DFT results

* GaAs, beryllium substituting for gallium complexed with an arsenic vacancy, defect charge of 0: r²SCAN (remark: such values missed their lab check; one k-point can split like atoms by about 0.3 eV) As 3d ΔBE (initial state, defective minus perfect crystal, 3-atom average at 2.8 Å from the defect center) -0.23 eV, As 3d ΔBE (initial state, defective minus perfect crystal, 2-atom average at 4.0 Å from the defect center) 0.04 eV, As 3d ΔBE (initial state, defective minus perfect crystal, 2-atom average at 4.2 Å from the defect center) -0.08 eV, As 3d ΔBE (initial state, defective minus perfect crystal, 2-atom average at 4.3 Å from the defect center) 0.19 eV
* cubic BAs (space group No. 216), carbon substituting for arsenic complexed with silicon substituting for boron, defect charge of 0: r²SCAN (remark: such values missed their lab check; one k-point can split like atoms by about 0.3 eV) As 3d ΔBE (initial state, defective minus perfect crystal, 3-atom average at 2.9 Å from the defect center) 0.16 eV, As 3d ΔBE (initial state, defective minus perfect crystal, 5-atom average at 3.4 Å from the defect center) -0.07 eV, As 3d ΔBE (initial state, defective minus perfect crystal, 3-atom average at 4.0 Å from the defect center) -0.15 eV